Simulation summary

compound; space group; system; method; remark; result
Nb5Al3; -; thin (101)-oriented layer, about 11 Å thick, with zirconium in place of the outermost niobium; PBEsol; -; density of states within about 0.2 eV of the Fermi energy 0.900 states/eV per atom
TiPdGe(11-20); No. 187; 10.6 Å thick film; PBEsol; -; density of states within about 0.2 eV of the Fermi energy 0.745 states/eV per atom
SrNiGe2; R-3m; -; r²SCAN+rVV10; -; "density of states within about 0.2 eV of the Fermi energy 0.308 states/eV per atom; Fermi velocity averaged over the Fermi surface 6.994 10⁵ m/s"
LuCuSi; No. 194; -; r2SCAN; -; density of states within about 0.2 eV of the Fermi energy 0.336 states/eV per atom
HfNbS2Te2; No. 10; 2D slab, 2-layer slab; rVV10; -; density of states within about 0.2 eV of the Fermi energy 0.595 states/eV per atom
ZrNiAuAl(10-10); No. 164; 3.7 Å thick film; PBEsol; -; density of states within about 0.2 eV of the Fermi energy 0.824 states/eV per atom
SrMgGa4(11-20); No. 187; 6.6 Å thick film; PBEsol; -; density of states within about 0.2 eV of the Fermi energy 0.406 states/eV per atom
IrNi2; I4/mmm; -; r²SCAN+rVV10; -; "density of states within about 0.2 eV of the Fermi energy 1.601 states/eV per atom; Fermi velocity averaged over the Fermi surface 3.164 10⁵ m/s"
NiCuAl2(11-20); No. 160; 5.5 Å thick film; HSE06; doubtful; density of states within about 0.2 eV of the Fermi energy 0.314 states/eV per atom
Nb2Mo; No. 139; -; r²SCAN+rVV10; -; "density of states within about 0.2 eV of the Fermi energy 0.897 states/eV per atom; Fermi velocity averaged over the Fermi surface 5.336 10⁵ m/s"
Ti4VPd3(1 1 0); No. 123; 10.2 Å thick film; LDA; -; "density of states within about 0.2 eV of the Fermi energy 1.399 states/eV per atom; spin polarization around the Fermi energy 8.67 %; largest local magnetic moment (spin contribution) 1.463 μB"
V5W4Ru; No. 123; -; r²SCAN+D3(BJ)-ATM; -; density of states within about 0.2 eV of the Fermi energy 0.542 states/eV per atom